Computed values

K6HBr3Cl2 (space group C2/m) by r²SCAN => r2SCAN band gap without spin-orbit coupling 4.50 eV
tetragonal LiZr$_{2}$Cd$_{5}$ (space group I4/mmm) by r²SCAN => average net Bader charge per Li atom 0.86 e, average net Bader charge per Zr atom 0.91 e, average net Bader charge per Cd atom -0.54 e
Ag6GaSb (space group P4/mmm), 121Sb Mössbauer spectrum by r²SCAN => isomeric shift of Sb referred to InSb -1.29 mm/s, nuclear quadrupole coupling constant of antimony -1.51 mm/s, Sb-site V$_{zz}$ 3.45 ×10²¹ V/m², Sb quadrupolar asymmetry parameter η$_{Q}$ 0.00
orthorhombic Y$_{4}$GeO$_{8}$ (space group Pnma) by r²SCAN shifted to the HSE06 gap => direct absorption onset at α = 1 μm⁻¹ 5.71 eV, theoretical optical absorption onset relative to E$_{g}$ 0.70 eV, direct absorption onset at α = 10 μm⁻¹ 6.44 eV, direct optical absorption coefficient α at λ = 589 nm 0.00 per μm, limiting efficiency of a 0.5-micrometre-thick solar cell based on the direct absorption spectrum 0.0 %
LiPaCl5 (space group C2/c) by r²SCAN+rVV10 => magnetic moment per atom 0.00 μB per atom
hexagonal Ti$_{4}$SnSbN$_{2}$ (space group P$\bar{6}$m2) by r²SCAN => Fermi-level DOS projected onto Ti 3d orbitals (per eV per Ti atom) 0.99, Fermi-level DOS projected onto Sn 5s orbitals (per eV per Sn atom) 0.037, Fermi-level DOS projected onto Sn 5p orbitals (per eV per Sn atom) 0.24, Fermi-level DOS projected onto Sb 5s orbitals (per eV per Sb atom) 0.016, Fermi-level DOS projected onto Sb 5p orbitals (per eV per Sb atom) 0.52, Fermi-level DOS projected onto N 2p orbitals (per eV per N atom) 0.071
bartelkeite (PbFeGe$_{3}$O$_{7}$(OH)$_{2}$·H$_{2}$O) by r²SCAN+U => K/μ 2.22, longitudinal speed of sound 5.56 km/s, sound velocity v$_{T}$ (shear mode) 2.95 km/s, mean sound velocity v$_{m}$ 3.30 km/s, T$_{Debye}$ 447 K, minimum phonon thermal conductivity 1.3 W/mK
monoclinic Y$_{8}$RhPd$_{2}$ (space group C2/m) by r²SCAN => K$_{0}$ 59 GPa
monoclinic Zr$_{2}$CoP (space group P2$_{1}$/m) by r²SCAN => ρλ product along the least favorable axis 29.1 ×10⁻¹⁶ Ω m²
cubic MnCu$_{4}$In (space group F$\bar{4}$3m) by r²SCAN => Cu–Cu nearest-neighbor distance 2.44 angstrom, d$_{NN}$(Mn–Cu) 2.86 angstrom, d$_{NN}$(Cu–In) 2.87 angstrom
orthorhombic LiY$_{2}$Te$_{3}$ (space group Immm) by r²SCAN+rVV10 => average net Bader charge per Li atom 0.90 e, average net Bader charge per Y atom 1.75 e, average net Bader charge per Te atom -1.47 e
monoclinic BaSb$_{2}$Se$_{4}$ (space group Cc) by r²SCAN+rVV10 => enthalpy of formation -0.86 eV/atom